Simulation summary

At the r²SCAN level, an orthorhombic Cd5 S3 Te2(100) slab (Imm2, orthorhombic) (6.5 Å thick) shows an EA of 3.81 eV.
At the DFT-LDA level, a tetragonal Cd2 Hg2 Mg1 S5(100) slab (I-4m2, tetragonal) (6.2 Å thick) shows an EA of 4.17 eV.
According to PBEsol+D3(BJ), the (11-20) surface of InGaAlAs3 (P3m1) (8.2 Å film) has an EA of 3.90 eV.
At the r2SCAN+D4 level, a rhombohedral Ag1 O2 Tl1(11-20) slab (R-3m, rhombohedral) (3.4 Å thick) shows an EA of 4.72 eV.
According to r²SCAN, a rhombohedral Ba1 Hf1 P2(11-20) slab (R-3m, rhombohedral) (7.8 Å thick) has an EA of 2.85 eV.
According to HISS, a monoclinic Ag1 Cu1 Sn1 Te3(010) slab (P2<sub>1</sub>/m, monoclinic) (6.4 Å thick) (remark: doubtful: this k-mesh is coarse for a metal) has an EA of 4.91 eV.
According to HSE, a trigonal Cd2 Mg1 S3(10-10) slab (P-3m1, trigonal) (9.8 Å thick) has an EA of 4.19 eV.
According to DFT-LDA, an isolated sheet of monoclinic Mo1 S3 Se1 W1 (Pm, monoclinic) (2-layer slab) (remark: doubtful) has an EA of 4.67 eV.
At the r2SCAN+D3(BJ) level, Zr substituting for Sc in a sheet of ScSe2 (1 in 12) shows an EA of 4.97 eV.
At the r2SCAN+D3(BJ)-ATM level, a trigonal O5 Sc2 Zn2(10-10) slab (P-3m1, trigonal) (5.5 Å thick) shows an EA of 4.36 eV.
According to GGA-PBEsol, a tetragonal Cl2 Cs2 F2 Pb1(100) slab (I4/mmm, tetragonal) (9.7 Å thick) has an EA of 1.53 eV.
According to GGA-PBEsol, an orthorhombic Cu1 Lu1 O3(100) slab (Pnma, orthorhombic) (12.2 Å thick) has an EA of 5.83 eV.
At the optPBE-vdW level, the (010) surface of Pb5SSe2Te2 (C2/m) (8.8 Å film) shows an EA of 3.81 eV.
According to GGA-PBEsol, an α-PbO<sub>2</sub>(010) slab (14.8 Å thick) has an EA of 7.15 eV.
According to r²SCAN, a monoclinic Ga2 N7 Sc5(001) slab (C2/m, monoclinic) (13.7 Å thick) has an EA of 2.28 eV.
According to GGA-PBEsol, a triclinic Cl2 I1 Rb1 Sn1(110) slab (P-1, triclinic) (4.6 Å thick) has an EA of 2.51 eV.